Computed values

crystal & symmetry & method & remark & density of states N(E) averaged over approximately E$_{F}$ ± 0.2 eV [states/eV per atom] & average band velocity magnitude at E$_{F}$ [10⁵ m/s] \\
\hline
CaLuRh$_{2}$ & P4/mmm, #123 & HSE & doubtful & 0.302 & 7.305 \\